MgO | HSE06 | on-site force constant of O (in any direction): 12.8 eV/Å²
interstitial O near the interface of amorphous Al2O3 on amorphous InGa3Zn2O8, 0.9 Å into the amorphous InGa3Zn2O8 from interface 2, bonded to 1 Al + 1 In + 1 O at charge +2, bonded to 1 Ga + 1 In + 1 Zn at charge -2 | HISS (remark: one site in one model; includes a wider rearrangement of the stack; the defect moves or rebonds away from this site; not converged with the cell's size; its depth differs with its charge; the same calculation in HSE06 missed its lab check) | effective correlation energy U (charge 0): 1.93 eV | effective correlation energy U (charge -1): -1.54 eV
Ni/Si-terminated NiSi(111) with one Si atom 2.5 Å below the surface replaced by O, axes b < a < c, O relaxes off the site | r2SCAN+rVV10 on rescaled rev-vdW-DF2 geometries (remark: the same calculation in rev-vdW-DF2 missed its lab check on pure metals; a whole plane shifted sideways, so it may depend on the slab's size; metastable, as the impurity lies over 1 eV lower away from the site) | substitution energy (O taken from gaseous H2O minus H2, Si returned to solid Si): 2.98 eV
Si2N2O (Cmc21), Cu on Si's site, charge +1, spin 2, about C1 symmetry, nucleus: Si with 1 O at 1.61 Å and 3 N at 1.71 to 1.74 Å, 3.19 Å from the atom with the most spin | HSE06 (remark: the isotropic part lacks core polarization) | isotropic ²⁹Si hyperfine coupling a: 8.04 MHz | axial ²⁹Si hyperfine coupling b (A∥ = a + 2b): 0.12 MHz
gallium zinc oxide (amorphous, 5 Ga per 1 Zn), O atom (bonded to 3 Ga at 1.82 to 1.98 Å), defect-free, quenched sample 1 | LAK on r2SCAN geometries (remark: such values missed their lab check; a learned potential made the glass) | quadrupole coupling C_Q of ¹⁷O: 4.54 MHz
gallium zinc oxide (amorphous, 1 Ga per 2 Zn), Zn atom (bonded to 4 O; 3.82 Å from the defect) at interstitial H (charge +1; as a hydroxyl; nearest metals Ga at 2.4 Å, Zn at 2.4 Å, Zn at 2.4 Å, Zn at 2.7 Å and Zn at 2.9 Å) | r2SCAN (remark: such values missed their lab check; a learned potential made the glass; includes a lasting rearrangement of the glass) | quadrupole coupling C_Q of ⁶⁷Zn: 30.0 MHz | field-gradient asymmetry η: 0.34
hawleyite (CdS), point defect C_S, with the pure elements as reservoirs | HSE06 (remark: not checked against measurements) | formation energy with Fermi level in mid gap: 6.85 eV | most stable charge with Fermi level in mid gap: 0.00 e | formation energy with Fermi level at valence band top (charge 0): 6.85 eV | formation energy with Fermi level at valence band top (charge -1): 8.03 eV | formation energy with Fermi level at valence band top (charge -2): 10.02 eV
CH3N adsorbed on the Al-terminated Al3Ti(110) surface | rev-vdW-DF2 | net Bader charge on the adsorbate: -1.56 e | work function change on adsorption (one adsorbate per 1.4 nm²): -0.17 eV | highest harmonic wavenumber of the adsorbate: 2941 cm-1
gas-phase dissociative electron attachment e⁻ + Mo(allyl)(CO)2 → Mo(CO)2 + allyl⁻ | PBE0-D3(BJ)//ωB97X-D3(BJ) (remark: not checked against measurements; a ground state's spin is unsure) | thermochemical threshold energy at 0 K: 2.52 eV
clean TiN(100) surface, surface Ti atom (bonded to 5 N, and to F of the adsorbate; 0.1 Å above the adsorbate-free surface's top heavy atom; one of 2 alike) beside reacted F2 (split into 2 × F (on Ti)), coverage 0.86 per nm² | PBEsol ΔSCF on r2SCAN+rVV10 geometries (remark: its lab check passed, but had no case like this; its calibration, in a metal, may not carry over; other products may be lower) | core-level Ti 2p3/2 binding energy (from the Fermi level, calibrated to one measured line): 455.54 eV
twin boundary in MoP (WC-type, twin plane (21-31)) | r2SCAN | shortest Mo-Mo distance: 2.57 Å | shortest Mo-P distance: 2.40 Å | shortest P-P distance: 2.58 Å
Sn_S in free-standing puckered monolayer SnS | dielectric-dependent range-separated hybrid r2SCAN (remark: the same atoms are lower as another defect; an unsure charge correction; such values missed their lab check) | transition level above valence band (+2/+1): 0.92 eV | transition level below conduction band (+2/+1): 2.16 eV | transition level relative to the vacuum level (+2/+1): -4.75 eV
dissociative electron ionisation of an isolated PdOBr molecule giving neutral PdO, Br⁺ and 2 outgoing electrons | r2SCAN-D4//ωB97X-D3(BJ) (remark: not checked against measurements) | thermochemical threshold energy at 0 K: 14.86 eV
decomposition of surface-bound CH4 to surface-bound CH3 and H on Mo(321) with 5.4 coadsorbed C atoms per nm², 1.11 nm² cell | r2SCAN+rVV10//rev-vdW-DF2 (remark: not checked against measurements; the surface itself rearranges; the layer rearranges into a lower form than its reference; the layer has a lower arrangement that the search missed) | reaction energy (each species adsorbed separately): -1.43 eV
rhombohedral Ca3Pd2 (R-3, #148), r2SCAN structure | HSE06 + Boltzmann transport with a constant mean free path (remark: the same calculation in r2SCAN missed its lab check) | apparent carrier density from the size of the mean Hall coefficient at 295 K: 2.24 ×10²² cm⁻³ | Hall mobility at 295 K per nm of mean free path: 0.976 cm²/(V s)
FeSi-type RuSi, point defect Na_i | r2SCAN (remark: the guest may have taken a host atom's site; this charge state isn't settled) | distance from the Na atom to its nearest neighbour, Si (charge -1): 2.35 Å
GaN, point defect Pb_Ga, net spin 1 μB at charge 0 and 0 μB at charge -1 | HISS (remark: such values missed their lab check) | emission width at 0 K (hole capture at charge -1): 0.47 eV
monoclinic Al7BN8 (Cm, #8), point defect Zr_B, an ordered alloy | r2SCAN with HSE06 band edges (remark: less sure for a partly filled d or f shell; the host's gap may be too narrow; this method missed its lab check) | transition level above valence band (+1/0): 4.24 eV | transition level below conduction band (+1/0): 0.84 eV
amorphous In-Ga-Zn oxide (In:Ga:Zn = 1:3:6), In atom (neighbours O at 2.10, 2.13, 2.17, 2.18 and 2.20 Å; nearest metal Ga at 3.06 Å; 5.06 Å from the defect) at an O vacancy (charge +1; the missing O was bonded to 1 Ga and 2 Zn; nearest metals Zn at 1.8 Å, Ga at 1.8 Å, Ga at 2.8 Å, Zn at 2.9 Å and Zn at 3.4 Å) | HSE06 on r2SCAN geometries (remark: a learned potential made the glass; it may ionize in a larger cell; this form is never the stable one in HSE06) | net s spin on the atom (in its PAW sphere): 0.003 electrons | net p spin on the atom (in its PAW sphere): 0.001 electrons | net d spin on the atom (in its PAW sphere): 0.000 electrons
first transition state in the aqueous cleavage of the Al-O bond of Al(OH)2(H2O)-OAl(OH)2(H2O) (a cluster model of Al2O3) by H2O2 (keeping its O-O bond), 3 further explicit waters, etchant at 1 mol/L, a path on which the metal first binds the new group; at this point: Al-O forms | ωB97M-V/SMD//B3LYP-D4 | Al-O Wiberg bond order (bond to the leaving group): 0.46 | intrinsic atomic orbital charge on the central Al: 1.53 e | intrinsic atomic orbital charge on the leaving O: -0.92 e | Al-O Wiberg bond order (forming bond): 0.10
gaseous CFBr⁻, doublet, anion of: bromofluoromethylene | ωB97X-D3(BJ) | C-F distance: 1.373 Å | C-Br distance: 2.217 Å | Br-C-F angle: 102 degrees
OH-terminated α-cristobalite SiO2(101) with 4.9 single Si-OH groups per nm², band of the O-H stretch of hydrogen-bonded OH bonded to Hf and Si (one mode per cell) at the reacting site before the step O-HfCl3* + H2S → O-HfCl2(SH)* + HCl (earlier: HfCl4 binds at O-H and loses Cl as HCl), 1.6 nm² cell | r2SCAN+rVV10 (remark: such values missed their lab check in r2SCAN+rVV10; rough for a hydrogen-bonded group) | anharmonic wavenumber (Morse estimate): 3326 cm-1
SiH2(ads) → SiH(ads) + H(ads) on the Rh(111) surface | rev-vdW-DF2 (remark: not checked against measurements; a bond is so stretched that an adsorbate may be little more than its pieces) | reaction energy (each species adsorbed separately): -0.59 eV
orthorhombic Si2Zr (Cmcm, #63), off-center O on the Si site, the 4c Si site whose nearest neighbor is Si at 2.39 Å | RPBE (remark: not checked against measurements) | formation energy relative to that of O's most stable site (extreme Zr-rich limit, where a native defect costs no energy): 0.00 eV | formation energy relative to that of O's most stable site (extreme Si-rich limit, where a native defect costs no energy): 0.95 eV | formation energy relative to that of O's most stable site (chemical potentials midway between their two extremes): 0.00 eV
monoclinic GaInO4Zn (P2/m, #10), Li_Zn–N_O, with its cations ordered, in its lowest form at each charge | r2SCAN (remark: the supercell may bias an open shell's anisotropy; not checked against measurements) | lowest principal value of the elastic dipole (positive if it expands the crystal) (charge -1, Fermi level at the valence band top): -3.4 eV | middle principal value of the elastic dipole (positive if it expands the crystal) (charge -1, Fermi level at the valence band top): -0.7 eV | highest principal value of the elastic dipole (positive if it expands the crystal) (charge -1, Fermi level at the valence band top): 0.8 eV
substitutional Ta at a site 3.1 Å below the W(100) surface | RPBE on rescaled rev-vdW-DF2 geometries (remark: the same calculation in rev-vdW-DF2 missed its lab check on pure metals) | substitution energy (Ta taken from solid Ta, W returned to solid W): -0.42 eV | segregation energy (from the like site 4.6 Å deep, negative if this site is favored): -0.16 eV
an isolated pair of neutral Si and Cl atoms, lowest electronic state found, spin-unrestricted | scalar-relativistic CCSD(T) (remark: unlike r2SCAN's) | net number of unpaired spins (0.5 Å apart): 1
CH3CHC(O)CHC(ads) → CH3CC(O)CHC(ads) + H(ads) on the Ru(0001) surface | rev-vdW-DF2 (remark: not checked against measurements) | reaction energy (each species adsorbed separately): 0.20 eV
porous organosilica glass (SiCOH) with Me/Si = 2/3 (simulation cell: Si27C18O45H54), one N2 molecule, at one cell's lowest site, centred 2.96 Å from the nearest atom of the undisturbed glass, closest contact N to H 2.82 Å, at rest | r2SCAN+rVV10 (remark: the glass is a bond-switching model) | Bader charge of the molecule: 0.00 e | bond length in the molecule: 1.112 Å | largest displacement of an atom of the glass: 0.17 Å | strain energy of the glass: 0.00 eV
indium zinc oxide (amorphous, 1 In per 1 Zn), O atom (bonded to 2 In and 2 Zn; 2.65 Å from the defect) at an O vacancy holding one H (charge -1; as H on metal; the missing O was bonded to 2 In and 1 Zn; nearest metals In at 1.6 Å, In at 1.8 Å, Zn at 2.3 Å, In at 3.2 Å and In at 3.3 Å) | r2SCAN (remark: such values missed their lab check; a learned potential made the glass; the structure isn't a minimum in HSE06; it may ionize in a larger cell; metals trap two of the electrons, and in HSE06 such forms are almost never as stable as charge +1) | quadrupole coupling C_Q of ¹⁷O: -1.08 MHz | field-gradient asymmetry η: 0.54
θ-Al2O3 (C2/m), vacancy of O, charge -1, spin 1/2, on the O site with 3 Al at a mean 1.79 Å, about Cs symmetry, nucleus: O with 3 Al at 1.81 to 1.86 Å, 4.18 Å from the atom with the most spin, mean of 2 alike | r2SCAN on HSE06 geometries | quadrupole coupling eQVzz/h of ¹⁷O: 2.36 MHz | net spin on the atom (in its Voronoi cell): 0.030 electrons
TaNBr3(ads) → TaNBr2(ads) + Br(ads) on ε-TaN(10-11) (N termination) | r2SCAN+rVV10//rev-vdW-DF2 (remark: the same calculation in rev-vdW-DF2 missed its lab check; no saddle was found on the path) | energy of the proposed path's top above the adsorbed reactant: 0.00 eV